First-principles data

Formula	Symmetry	Case	Method	Remark	Result
tetragonal Sr2Cu3Se2O2	I4/mmm	-	SG4	doubtful: a missing or small moment may come from starting with too little spin, or none	density of states within about 0.4 eV of the Fermi energy 0.280 states/eV per atom
NpOSe	P4/nmm	neutral Se vacancy, 24-atom cell	SCAN+rVV10	doubtful	density of states within about 0.4 eV of the Fermi energy 1.889 states/eV per atom; spin polarisation near the Fermi level 99.99 %
cubic Fe5Co3	Im-3m	-	TM	-	density of states within about 0.4 eV of the Fermi energy 0.493 states/eV per atom; spin polarisation near the Fermi level -29.55 %; maximum local spin moment 2.699 μB
orthorhombic CaLa2Zn	Immm	neutral calcium monovacancy, 36-atom supercell	DFT-PBEsol	-	density of states within about 0.4 eV of the Fermi energy 1.098 states/eV per atom
tetragonal SnSi4CGe4	I-4m2	-	rVV10	-	density of states within about 0.4 eV of the Fermi energy 0.157 states/eV per atom
tetragonal FePdNi	I4mm	-	DFT (r2SCAN)	-	density of states within about 0.4 eV of the Fermi energy 0.723 states/eV per atom; spin polarisation near the Fermi level -59.41 %; maximum local spin moment 3.187 μB
tetragonal Sr2PtZn3Ge4	P-4m2	neutral zinc monovacancy (5-fold site), 30-atom supercell	r2SCAN+SOC	-	density of states within about 0.4 eV of the Fermi energy 0.364 states/eV per atom
tetragonal TiAu4Zn3	P4/mmm	neutral gold monovacancy, 32-atom supercell	optB86b-vdW	-	density of states within about 0.4 eV of the Fermi energy 0.531 states/eV per atom
tetragonal Ca3MgAg2	P4/mmm	neutral calcium monovacancy (8-fold site), 24-atom supercell	r2SCAN+SOC	-	density of states within about 0.4 eV of the Fermi energy 0.668 states/eV per atom
tetragonal Ti3TaRu2	P4/mmm	tantalum-site zirconium, site fraction 1/4	DFT-PBEsol	-	density of states within about 0.4 eV of the Fermi energy 0.651 states/eV per atom
rhombohedral In8GaSn6	R-3	indium-site cadmium (13-fold site), site fraction 1/16	DFT (r2SCAN)	-	density of states within about 0.4 eV of the Fermi energy 0.453 states/eV per atom
orthorhombic TiV6Mo5	Cmmm	-	HSEsol	-	density of states within about 0.4 eV of the Fermi energy 0.860 states/eV per atom
trigonal Ag2Cu3In	P3m1	neutral copper monovacancy (site 1 of 6), 48-atom supercell	hybrid DFT (HSE06)	-	density of states within about 0.4 eV of the Fermi energy 0.267 states/eV per atom
tetragonal Sr3Cu2O7	I4/mmm	-	DFT-PBEsol	-	density of states within about 0.4 eV of the Fermi energy 0.583 states/eV per atom
LaPtSn2	P21/m	K substituting for La (15-fold site), 1 in 8	DFT (r2SCAN)	-	density of states within about 0.4 eV of the Fermi energy 0.359 states/eV per atom
Mg3Y2Cu	R-3m	Ca substituting for Y, 1 in 8	DFT-PBEsol	-	density of states within about 0.4 eV of the Fermi energy 0.899 states/eV per atom
rhombohedral La4Ni3Pb4	R3	-	SG4	-	density of states within about 0.4 eV of the Fermi energy 0.781 states/eV per atom
orthorhombic Ti5Ru6Zn	Immm	neutral zinc-on-titanium antisite defect (site 1 of 3), 24-atom supercell	DFT (r2SCAN)	-	density of states within about 0.4 eV of the Fermi energy 0.537 states/eV per atom
tetragonal ZrPt5As	P4/mmm	arsenic-site gallium, site fraction 1/4	DFT (r2SCAN)	-	density of states within about 0.4 eV of the Fermi energy 0.338 states/eV per atom
tetragonal Pt12Ni3Cu	P4/mmm	platinum-site silver (site 3 of 5), doped with 8.33% silver	DFT (LDA)	-	density of states within about 0.4 eV of the Fermi energy 1.339 states/eV per atom; spin polarisation near the Fermi level -15.49 %; maximum local spin moment 0.553 μB
tetragonal Ba2MgZn3Si4	P-4m2	silicon-site lead (site 1 of 3), doped with 12.5% lead	DFT (r2SCAN)	doubtful	density of states within about 0.4 eV of the Fermi energy 0.265 states/eV per atom
monoclinic Sc8As3Se4	C2/m	arsenic-site gallium (site 2 of 2), site fraction 1/6	r2SCAN+SOC	-	density of states within about 0.4 eV of the Fermi energy 0.451 states/eV per atom
monoclinic BaSr2Zn	C2/m	zinc-site magnesium, site fraction 1/8	DFT (r2SCAN)	-	density of states within about 0.4 eV of the Fermi energy 0.983 states/eV per atom
cubic PdAgTl2Cl6	Fm-3m	-	DFT (LDA)	-	density of states within about 0.4 eV of the Fermi energy 0.242 states/eV per atom
tetragonal Ta4Mo3	I4/mmm	-	DFT-PBEsol	-	density of states within about 0.4 eV of the Fermi energy 0.849 states/eV per atom
cubic MgYScAl	F-43m	yttrium-site hafnium, site fraction 1/8	SCAN	-	density of states within about 0.4 eV of the Fermi energy 0.608 states/eV per atom
Ti2NbMo3N6	R3	-	WC	-	density of states within about 0.4 eV of the Fermi energy 0.351 states/eV per atom
orthorhombic HfMnIr2	Pmmm	-	GAM	-	density of states within about 0.4 eV of the Fermi energy 0.367 states/eV per atom; maximum local spin moment 3.824 μB
rhombohedral Hf2WCr3	R-3m	hafnium-site zirconium, doped with 6.25% zirconium	hybrid DFT (HSE06)	-	density of states within about 0.4 eV of the Fermi energy 0.439 states/eV per atom
hexagonal SrCuAs	P6_3/mmc	-	DFT-PBEsol	-	density of states within about 0.4 eV of the Fermi energy 0.172 states/eV per atom
rhombohedral Fe4CoAl2	R-3m	neutral aluminum-on-iron antisite defect (next to 4 Al, 3 Co and 7 Fe), 28-atom supercell	hybrid DFT (HSE06)	-	density of states within about 0.4 eV of the Fermi energy 0.313 states/eV per atom; spin polarisation near the Fermi level -28.54 %; total spin magnetic moment of the cell 44.35 μB; maximum local spin moment 2.931 μB
cubic HfWZn4	F-43m	neutral hafnium-on-zinc antisite defect, 24-atom supercell	MS0	-	density of states within about 0.4 eV of the Fermi energy 0.574 states/eV per atom